Simulation summary

With SevenNet-l3i5 (machine-learned potential), we obtain for Ga5In2As4Sb3 (#160) a formation enthalpy of -0.20 eV per atom. Calculations on Ba3Cd3SbAs2H3 (#146) with HSEsol yield an elastic stiffness c13 of 23.90 GPa, an elastic stiffness c33 of 50.13 GPa, an elastic stiffness c44 of 33.89 GPa, a ν_VRH of 0.228, a longitudinal wave velocity of the polycrystalline aggregate of 3.726 km/s and a polycrystalline transverse sound velocity of 2.212 km/s. With r2SCAN meta-GGA, we obtain for AgCuGa2S2Te2 (#5) a formation enthalpy of -0.46 eV per atom. With HSEsol, we obtain for PtAg3 (Pm-3m) (+2% uniaxial strain along [111]) an average DOS within approximately ±0.2 eV of the Fermi level of 0.257 states/eV per atom, an avg. Fermi velocity vF of 10.61 10⁵ m/s, a strain-induced change in total energy of 2.796 meV per atom and a uniaxial tensile stress (negative in compression) of 3.059 GPa. Calculations on RbHBrI (Pm) with MS0 yield a V/N of 43.6 Å3/atom. Calculations on ordered Hf0.5Zr0.5RuP (#115) with HSE06 hybrid DFT yield a computed Eg of 0.00 eV. With WC, we obtain for Sc4Mo2AsTe (#65) an average DOS within approximately ±0.2 eV of the Fermi level of 1.125 states/eV per atom. With r2SCAN meta-GGA, we obtain for ordered Ga2.5Al0.5NP2 (#156) (remark: without LO-TO splitting) a top zone-centre optical mode of 639 cm⁻¹.